Calculated properties

compound, case, theory, remark, lower limit of log10 of the uptake rate on oxidized Mo over that on SiO2 at 150 °C, upper bound of the log10 uptake-rate ratio of oxidised Mo to SiO2 at 150 °C
natively oxidised molybdenum (modelled by amorphous MoO3 with 4.1 OH per square nanometre) against amorphous SiO2 with 4.1 OH per square nanometre, "initial uptake of trichloro(cyclopentadienyl)hafnium with no inhibitor, partial pressure of the precursor: 10 Pa", transition-state theory on rev-vdW-DF2//r2SCAN+rVV10 (no better than guessing on published processes), "this method missed its lab check on sticking probabilities; first steps on ideal surfaces, not a film's selectivity; one patch of a glass that a learned potential made; the limits are for a further step that takes 1 s or no time; the slab has a lower form; this approach missed its lab check on selectivity; uptake on SiO2 may be too low", -0.7, 0.6